Simulation summary

Task: estimate the DFT-HSE06 result for a neutral La-on-K antisite (LaK) in KLaFe₂O₆ (#123) (40 atoms/cell) (remark: doubtful).
Answer: net spin moment of the cell 34 μB

Q: What does r2SCAN+D3(BJ)-ATM give for a Sc-on-Ti substitution (ScTi) (site 2 of 2) in Sr₂Ti₃O₈ (#12) (site fraction 1/6)?
A: The net spin moment of the cell is 1 μB and the largest spin moment on one atom is 0.203 μB.

Task: estimate the rMS-RPBEl result for Cs₃Li₃Fe₃AsS₅ (#1) (widely separated impurity pair).
Answer: net spin moment of the cell 22 μB and largest spin moment on one atom 3.356 μB

Q: What does DFT-HSE06 give for a neutral H interstitial in Ba4Bi2O (P21/m) (28-atom cell) (remark: doubtful)?
A: The net spin moment of the cell is 0.256 μB and the largest spin moment on one atom is 0.088 μB.

Q: What does optB86b-vdW give for As substituting for Mg in MgSiO3 post-perovskite (Cmcm) (1 in 6)?
A: The net spin moment of the cell is 1 μB and the largest spin moment on one atom is 0.337 μB.

Q: What does DFT (LDA) give for a neutral Co-on-Ni antisite (CoNi) (site 1 of 4) in Co₃Ni₄Al₇ (#6) (28 atoms/cell)?
A: The net spin moment of the cell is 0.003 μB and the largest spin moment on one atom is 0.002 μB.

Q: What does DFT (LDA) give for a Ru-on-Ta substitution (RuTa) in M-yttrium tantalate (site fraction 1/4)?
A: The net spin moment of the cell is 2.999 μB and the largest spin moment on one atom is 1.825 μB.

Task: estimate the PBEsol+SOC result for a Cd-on-Tl substitution (CdTl) in TlSn₂Br₅ (#69) (site fraction 1/4).
Answer: net spin moment of the cell 1 μB, largest spin moment on one atom 0.311 μB and largest orbital moment on one atom, in size 0.001 μB

Task: estimate the DFT (LDA) result for Bi substituting for Ti in Zr3TiO8 (P-43m) (1 in 4).
Answer: net spin moment of the cell 0.999 μB and largest spin moment on one atom 0.195 μB

Q: What does LDA+U give for a neutral O vacancy (VO) (site 3 of 4) in NaNpCO₅ (#31) (32 atoms/cell)?
A: The net spin moment of the cell is 10 μB and the largest spin moment on one atom is 2.683 μB.

Q: What does DFT-r2SCAN give for a Mn-on-Ir substitution (MnIr) in NaMgIrH₆ (#216) (site fraction 1/4)?
A: The net spin moment of the cell is 2 μB and the largest spin moment on one atom is 2.099 μB.

Q: What does DFT-r2SCAN give for a Sn-on-Bi substitution (SnBi) in Sr₂LuBiO₆ (#148) (site fraction 1/4)?
A: The net spin moment of the cell is 0.999 μB and the largest spin moment on one atom is 0.094 μB.

Task: estimate the PBEsol+U result for a Ga-on-Mg substitution (Ga_Mg) (site 2 of 2) in magnesium orthovanadate (#64) (site fraction 1/6).
Answer: net spin moment of the cell 1 μB and largest spin moment on one atom 0.520 μB

Q: What does DFT-r2SCAN give for a Na-on-Ga substitution (NaGa) in zinc blende gallium antimonide (site fraction 1/16) (remark: doubtful: the moment doesn't fit the electron count, so bands are partly filled on this k-mesh)?
A: The net spin moment of the cell is 0.889 μB and the largest spin moment on one atom is 0.071 μB.

Q: What does BEEF-vdW give for Bi substituting for Te (next to 1 Cd and 3 Zn) in Cd3Zn4S3Te4 (R3m) (1 in 12) (remark: doubtful)?
A: The net spin moment of the cell is 0.214 μB and the largest spin moment on one atom is 0.048 μB.

Task: estimate the DFT-PBEsol result for a Co-on-Si substitution (CoSi) in chalcopyrite magnesium silicon arsenide (#122) (site fraction 1/10).
Answer: net spin moment of the cell 1 μB and largest spin moment on one atom 0.667 μB

Task: estimate the DFT (LDA) result for a neutral Cl vacancy (VCl) in cubic perovskite rubidium manganese trichloride (40 atoms/cell) (remark: doubtful).
Answer: net spin moment of the cell 0.001 μB and largest spin moment on one atom 4.135 μB

Task: estimate the DFT (LDA) result for a Mo-on-Sn substitution (MoSn) in ZrSnS₄ (#31) (site fraction 1/4) (remark: doubtful).
Answer: net spin moment of the cell 0.222 μB and largest spin moment on one atom 0.125 μB

Q: What does PBEsol+SOC give for a Re-on-Si substitution (ReSi) in silica (#182) (25% Re doping)?
A: The net spin moment of the cell is 1.001 μB and the largest orbital moment on one atom, in size is 0.160 μB.

Q: What does DFT-PBEsol give for a P-on-O substitution (PO) in Sr₃ScCrO₆ (#167) (site fraction 1/24) (remark: not the ground state)?
A: The net spin moment of the cell is 11 μB and the largest spin moment on one atom is 2.298 μB.

Q: What does DFT-PBEsol give for a Fe-on-Co substitution (FeCo) in HCoOCl (#186) (12.5% Fe doping)?
A: The net spin moment of the cell is 25 μB and the largest spin moment on one atom is 3.642 μB.

Q: What does BEEF-vdW give for a B-on-Ge substitution (BGe) (site 1 of 2) in ordered Zr₀.₅Ti₀.₅GeO₄ (#35) (site fraction 1/4) (remark: doubtful)?
A: The net spin moment of the cell is 0.352 μB and the largest spin moment on one atom is 0.079 μB.

Q: What does BEEF-vdW give for a Mn-on-Ge substitution (MnGe) in germanium diselenide (#122) (site fraction 1/16)?
A: The net spin moment of the cell is 2.998 μB and the largest spin moment on one atom is 3.144 μB.

Task: estimate the DFT (LDA) result for a neutral In vacancy (VIn) (site 2 of 2) in CuIn₂Se₃Cl (#1) (35 atoms/cell).
Answer: net spin moment of the cell 1 μB and largest spin moment on one atom 0.470 μB